Calculated properties

crystal & symmetry & system & method & remark & result \\
\hline
bare Mo(110) & - & C atom (bonded to 3 H, and to 3 Mo of the surface) of intact adsorbed CH3, coverage 0.89 per nm² & RPBE ΔSCF on r2SCAN+rVV10 geometries & not checked against measurements & XPS chemical shift of C 1s vs. C bonded to 4 H in CH$_4$(g) (adsorbate-free surface work function added) -2.15 eV \\
hydroxylated α-cristobalite SiO$_2$(101) (single silanols, 4.9 OH/nm²) & - & C atom (in C8H11O2Si; bonded to H and 2 C; one of 5 alike) of the adsorbed product of the step O-H* + SiPh(OMe)3 → O-SiPh(OMe)2* + MeOH, coverage 0.61 × 10¹⁴ cm⁻² & r2SCAN ΔSCF on r2SCAN+rVV10 geometries & not checked against measurements; the product may have lower forms & core-level C 1s binding-energy shift (relative to C bonded to H and 2 C in gaseous SiPh(OMe)3, a mean over 2 such atoms) 0.30 eV; initial-state part of the C 1s shift (relative to C bonded to H and 2 C in gaseous SiPh(OMe)3, a mean over 2 such atoms) 0.70 eV; final-state (screening) part of the C 1s shift (relative to C bonded to H and 2 C in gaseous SiPh(OMe)3, a mean over 2 such atoms) -0.40 eV \\
hydroxylated monoclinic HfO2(-111), with 2.3 terminal OH and 2.3 bridging OH per nm² & - & C atom (in C9H16HfN2; bonded to 3 H and N; one of 3 alike) of the adsorbed product of the step O-Hf(C5H5)(NMe2)2* + O → O-Hf(C5H5)(NMe2)(NMeCH2)* + OH (earlier: HfCp(NMe2)3 binds at O-H and loses NMe2 as HNMe2), coverage 0.76 per nm² & PBEsol ΔSCF on r2SCAN+rVV10 geometries & not checked against measurements; the product may have lower forms & carbon 1s binding energy relative to that of C bonded to 3 H and one N in cyclopentadienyl tris(dimethylamino)hafnium vapour -0.51 eV \\
clean (100) surface of TiN & - & C atom (in C2H5; bonded to 2 H and C, and to Ti of the surface; one of 2 alike) of the adsorbed product of the step ZnEt* → Zn* + Et* (earlier: ZnEt2 dissociates at its bond to Et), coverage 0.86 × 10¹⁴ cm⁻² & RPBE ΔSCF on r2SCAN+rVV10 geometries & not checked against measurements; the product may have lower forms & C 1s core-level shift vs. C bonded to 3 H and C in gaseous DEZ (adsorbate-free surface work function added) -4.41 eV \\
bare Ta(110) & - & C atom (in C3H9Si; bonded to 3 H and Si, and to Ta of the surface; one of 2 alike) of the adsorbed product of the step SiHMe3 → SiMe3* + H*, coverage 0.81 per nm² & PBEsol ΔSCF on r2SCAN+rVV10 geometries & not checked against measurements; the product may have lower forms & core-level C 1s binding-energy shift (relative to C bonded to 3 H and Si in gaseous SiHMe3, after adding the adsorbate-free surface's work function) -1.14 eV \\
Ru(0001) with one hcp-bound O atom per four top-layer Ru atoms (2×2 periodicity) & - & C atom (bonded to H and 2 C; one of 5 alike) of intact adsorbed (benzene)(1,3-cyclohexadiene)ruthenium, coverage 0.99 × 10¹⁴ cm⁻² & PBEsol ΔSCF on r2SCAN+rVV10 geometries & not checked against measurements; partly dissociated, with a bond stretched by over 18%; at best metastable, as a reacted form is lower & core-level C 1s binding-energy shift (relative to C bonded to H, 2 C and Ru in gaseous Ru(C6H6)(chd), a mean over 6 such atoms, after adding the adsorbate-free surface's work function) -1.05 eV \\
bare W(110) & - & C atom (bonded to 3 H and C; one of 4 alike) of intact adsorbed Hf(NEtMe)4, coverage 0.67 per nm² & PBEsol ΔSCF on r2SCAN+rVV10 geometries & not checked against measurements; the hole is probably overscreened in this small cell; a charge-transfer final state, so the main line may lie higher & core-level C 1s binding-energy shift (relative to C bonded to 3 H and C in gaseous Hf(NEtMe)4, after adding the adsorbate-free surface's work function) 0.15 eV \\
bare GaAs(110) & - & C atom (bonded to 3 H and N; one of 6 alike) of intact adsorbed SiH(NMe2)3, coverage 0.74 per nm² & HSE06 ΔSCF on r2SCAN+rVV10 geometries & not checked against measurements & C 1s core-level shift relative to C bonded to 3 H and N in gas-phase SiH(NMe2)3 0.04 eV \\
bare AlN(10-10) & - & C atom (in C3H7O; bonded to 3 H and C; C-C 1.52 Å) of reacted iPrOH (split into C3H7O (on Al) and H (on N)), coverage 1.08 per nm² & PBEsol ΔSCF on r2SCAN+rVV10 geometries & not checked against measurements; other products may be lower & C 1s core-level shift (CLS) relative to C bonded to 3 H and C in gas-phase iPrOH, averaged over 2 such atoms -1.15 eV \\
heterostructure of SiO$_2$ on 4H-SiC with (11$\bar{2}$0) substrate orientation & - & C atom (bonded to 1 C at 1.57 Å and 3 Si at 1.91 to 1.96 Å; 1.7 Å from the defect's centre; 5.2 Å into the 4H-SiC from the interface) at a Si vacancy (charge +1; spin moment 1 μB; 5.3 Å into the 4H-SiC from the interface) in a stack & r2SCAN ΔSCF on HSE06 geometries & atoms' shifts narrowly missed their lab check; one small model of the interface; the mean of any spin-split line; atoms move off their sites & C 1s CLS vs. the mean BE inside defect-free 4H-SiC 1.08 eV \\
Ir(111), with a quarter layer of O in fcc hollows (2×2) & - & C atom (bonded to H, 2 C and Ir; C-C 1.43 to 1.51 Å, C-Ir 2.18 Å; one of 4 alike) of intact adsorbed (1,3-cyclohexadiene)(methylcyclopentadienyl)iridium, coverage 0.98 per nm² & r2SCAN ΔSCF on r2SCAN+rVV10 geometries & not checked against measurements; partly dissociated, with a bond stretched by over 18%; a bond of the surface opens & core-level C 1s binding-energy shift (relative to C bonded to H, 2 C and Ir in gaseous Ir(MeCp)(chd), a mean over 4 such atoms, after adding the adsorbate-free surface's work function) 0.10 eV; initial-state part of the C 1s shift (relative to C bonded to H, 2 C and Ir in gaseous Ir(MeCp)(chd), a mean over 4 such atoms, after adding the adsorbate-free surface's work function) 2.34 eV; final-state (screening) part of the C 1s shift (relative to C bonded to H, 2 C and Ir in gaseous Ir(MeCp)(chd), a mean over 4 such atoms, after adding the adsorbate-free surface's work function) -2.24 eV \\
bare diamond(100), with symmetric dimers (2×1) & - & C atom (in CH2AlCl; bonded to 2 H and Al, and to C of the surface) of reacted AlMe2Cl (split into CH2AlCl (on C), CH3 (on C) and H (on C)), coverage 0.99 × 10¹⁴ cm⁻² & r2SCAN ΔSCF on r2SCAN+rVV10 geometries & not checked against measurements; other products may be lower & chemical shift of the carbon 1s binding energy relative to carbon bound to 3 H and Al in vapour-phase dimethylaluminium chloride -0.60 eV; initial-state C 1s CLS vs. C bonded to 3 H and Al in gas-phase AlMe2Cl 1.28 eV; ΔBE_final(C 1s) vs. gas-phase AlMe2Cl, C with 3 H and Al neighbours -1.88 eV \\
hydroxylated bixbyite Y2O3(111), with 3.1 bridging OH per nm² & - & C atom (in C5HF6O2; bonded to 3 F and C; one of 2 alike) of reacted hexafluoroacetylacetone (enol) (split into C5HF6O2 (on Y) and H (on O)), coverage 0.52 per nm² & HSE06 ΔSCF on r2SCAN+rVV10 geometries & not checked against measurements; other products may be lower; less sure, as electrons probably drifted into a level that the hole pulls down & core-level C 1s binding-energy shift relative to C bonded to 3 F and C in gaseous Hhfac, a mean over 2 such atoms -2.00 eV \\
hydroxylated ZnO(10$\bar{1}$0) surface of wurtzite with 3.0 terminal OH, 3.0 bridging OH and 3.0 H$_2$O molecules per nm² & - & C atom (in C6H18HfN3; bonded to 3 H and N; one of 6 alike) of the adsorbed product of the step O-H* + Hf(NMe2)4 → O-Hf(NMe2)3* + HNMe2, coverage 0.75 × 10¹⁴ cm⁻² & HSE06 ΔSCF on r2SCAN+rVV10 geometries & not checked against measurements; the product may have lower forms & C 1s core-level shift (CLS) vs. C bonded to 3 H and N in gas-phase TDMAH, averaged over 8 such atoms -0.94 eV \\
clean (0001) surface of cobalt & - & C atom (bonded to 3 H and N; one of 6 alike) of intact adsorbed SiH(NMe2)3, coverage 1.19 × 10¹⁴ cm⁻² & PBEsol ΔSCF on r2SCAN+rVV10 geometries & not checked against measurements; at best metastable, as a reacted form is lower; the hole is probably overscreened in this small cell & C 1s CLS (ref.: C bonded to 3 H and N in SiH(NMe2)3 gas, WF of adsorbate-free surface added) -0.15 eV \\
Si(100)(2×1) with 0.5 ML OH and 0.5 ML H paired on each dimer, with OH confined to one side of the row & - & C atom (in C4H12NSi; bonded to 2 H, N and C; one of 2 alike) of the adsorbed product of the step O-H* + SiH2(NEt2)2 → O-SiH2(NEt2)* + HNEt2, coverage 0.85 × 10¹⁴ cm⁻² & HSE06 ΔSCF on r2SCAN+rVV10 geometries & not checked against measurements; the surface is metastable, as it has a lower form; the product may have lower forms & C 1s binding energy shift relative to the C bonded to 2 H, N and C in SiH2(NEt2)2 vapor -0.56 eV \\
clean (111) surface of copper & - & C atom (bonded to 3 H and C; one of 4 alike) of intact adsorbed Hf(NEtMe)4, coverage 0.67 × 10¹⁴ cm⁻² & RPBE ΔSCF on r2SCAN+rVV10 geometries & not checked against measurements; the hole is probably overscreened in this small cell; a charge-transfer final state, so the main line may lie higher & core-level C 1s binding-energy shift (relative to C bonded to 3 H and C in gaseous Hf(NEtMe)4, after adding the adsorbate-free surface's work function) 0.20 eV \\
Si0.5Ge0.5(100)-(2×1), with one H on each dimer atom & - & C atom (in C4H9O; bonded to O and 3 C) of reacted tBuOH (split into C4H9O (on Si) and H (on Ge)), coverage 0.82 per nm² & r2SCAN ΔSCF on r2SCAN+rVV10 geometries & not checked against measurements; one random arrangement of the alloy; other products may be lower & core-level C 1s binding-energy shift (relative to C bonded to O and 3 C in gaseous tBuOH) -0.86 eV; initial-state part of the C 1s shift (relative to C bonded to O and 3 C in gaseous tBuOH) 0.71 eV; final-state (screening) part of the C 1s shift (relative to C bonded to O and 3 C in gaseous tBuOH) -1.57 eV \\
heterostructure of Al$_2$O$_3$ on 4H-SiC with (0001) substrate orientation & - & C atom (bonded to 1 H at 1.11 Å and 3 Si at 1.93 to 1.94 Å; bonded to the added H; 3.9 Å into the 4H-SiC from the interface at the Si face (0001) of 4H-SiC) at interstitial H (charge +1; 4.6 Å into the 4H-SiC from the interface at the Si face (0001) of 4H-SiC) in a stack & PBEsol ΔSCF on HSE06 geometries & atoms' shifts narrowly missed their lab check; one small model of the interface & C 1s CLS vs. the mean BE inside defect-free 4H-SiC 1.41 eV; C 1s ΔBE (initial-state part, ref. mean BE inside 4H-SiC without the defect) 1.39 eV; C 1s CLS, final-state part (ref. mean line inside defect-free 4H-SiC) 0.02 eV \\
ordered Hf$_{0.5}$Zr$_{0.5}$O$_2$ & Pc & nearest-neighbor Sc$_{\mathrm{Hf}}$–C$_{\mathrm{O}}$ pair, polar orthorhombic phase, Hf and Zr in alternate (001) planes, charge -1, on the O site with 2 Hf at 2.04 to 2.13 Å and 1 Zr at 2.17 Å, atom: C with 1 O at 1.53 Å, 2 Zr at 2.17 to 2.55 Å, 1 Hf at 2.19 Å and 1 Sc at 2.20 Å, part of the defect & r2SCAN ΔSCF & such values missed their lab check & C 1s binding energy minus that of carbon substituting for oxygen in charge state -2 2.45 eV; initial-state component of the C 1s XPS chemical shift, referenced to carbon substituting for oxygen in the -2 charge state 2.30 eV; final-state component of the C 1s CLS (vs. C_O with q = -2) 0.15 eV \\
bare β-Si3N4(10-10) & - & C atom (in CH3; bonded to 3 H, and to Si of the surface; one of 2 alike) of reacted GaMe3 (split into CH3Ga (on N) and 2 × CH3 (on Si)), coverage 0.76 per nm² & r2SCAN ΔSCF on r2SCAN+rVV10 geometries & not checked against measurements; other products may be lower & C 1s core-level shift relative to C bonded to 3 H and Ga in gas-phase GaMe3 0.65 eV; initial-state contribution to the C 1s core-level shift relative to C bonded to 3 H and Ga in gaseous GaMe3 1.47 eV; screening contribution to the C 1s CLS relative to gas-phase trimethylgallium (C bonded to 3 H and Ga) -0.82 eV \\
hydroxylated m-ZrO$_2$($\bar{1}$11) at a bridging OH coverage of 4.5 nm⁻² & - & C atom (bonded to 2 H, C and P) of intact adsorbed BuPO3H2, coverage 0.75 × 10¹⁴ cm⁻² & HSE06 ΔSCF on r2SCAN+rVV10 geometries & not checked against measurements; at best metastable, as a reacted form is lower & core-level C 1s binding-energy shift (relative to C bonded to 2 H, C and P in gaseous BuPO3H2) -0.83 eV \\
bare zinc-blende ZnS(110) & - & C atom (bonded to 3 H and C; one of 2 alike) of intact adsorbed acetylacetone (enol), coverage 0.82 × 10¹⁴ cm⁻² & PBEsol ΔSCF on r2SCAN+rVV10 geometries & not checked against measurements & core-level shift of C 1s with respect to the C bonded to 3 H and C in gaseous acetylacetone, averaged over 2 such atoms 0.01 eV \\
clean hexagonal La$_2$O$_3$(0001) & - & C atom (in C6H18HfN3; bonded to 3 H and N; one of 6 alike) of the adsorbed product of the step Hf(NMe2)4 → Hf(NMe2)3* + NMe2*, coverage 0.83 × 10¹⁴ cm⁻² & HSE06 ΔSCF on r2SCAN+rVV10 geometries & not checked against measurements; the product may have lower forms; a little less sure, as it converged slowly & C 1s core-level shift (CLS) vs. C bonded to 3 H and N in gas-phase TDMAH, averaged over 8 such atoms -1.30 eV \\